Simulation summary

According to r²SCAN+rVV10, a vacuum-separated ZrO₂ (110) slab containing 8 cation planes and constructed from the non-centrosymmetric orthorhombic structure (space group Pca2_1) (polar axis: c, adsorbed H₂O: 4 per face, cell area: 37 Å²) (remark: the same calculation in HSE06 missed its lab check; some molecules are loosely bound and turn easily; sensitive to the arrangement of H; the k-mesh can miss a band edge) has an ionisation energy (from the bulk band edge, mean of both faces) of 6.80 eV. At the r²SCAN+rVV10 level, a free-standing (100) film of 6 cation layers cut from monoclinic (P21/c) Hf0.5Zr0.5O2 (Hf and Zr in alternate planes, with 3 H2O taken up on each face per 27 Å² cell) (remark: the same calculation in HSE06 missed its lab check; some molecules are loosely bound and turn easily; sensitive to the arrangement of H; the k-mesh can miss a band edge) shows an ionisation energy (from the bulk band edge, mean of both faces) of 6.52 eV. At the r²SCAN+rVV10 level, a vacuum-separated HfO₂ (001) slab containing 6 cation planes and constructed from the non-centrosymmetric orthorhombic structure (space group Pca2_1) (pristine surfaces, polar along [001], lateral lattice parameters relaxed, initial cell areas, faces identified by the initial polarization) (remark: not checked against measurements; the film left that phase as it relaxed, and what it became depends on the search; the k-mesh can miss a band edge) shows an ionisation energy (polarization's positive face) of 7.91 eV, an ionisation energy (polarization's negative face) of 7.91 eV, an electron affinity (polarization's positive face) of 3.30 eV, an electron affinity (polarization's negative face) of 3.30 eV and a calculated band gap (counting any surface states) of 4.60 eV.